Simulation summary

Within LAK ΔSCF on r2SCAN geometries, a Zn atom (neighbours O at 1.90, 1.91 and 2.03 Å; H at 1.80 Å; nearest metal Ga at 3.07 Å; 1.8 Å from the defect) at an O vacancy holding one H (charge +1; as H on metal; the missing O was bonded to 1 In, 1 Ga and 1 Zn; nearest metals Zn at 1.9 Å, Ga at 2.0 Å, In at 2.2 Å, Ga at 2.6 Å and Ga at 2.9 Å) in amorphous InGaZnO4 (remark: not checked against measurements; a learned potential made the glass; without the cell's charged background, about 0.2 eV higher per unit of positive charge) is found to have a Zn 2p binding energy relative to the average for zinc in the defect-free film of 0.22 eV.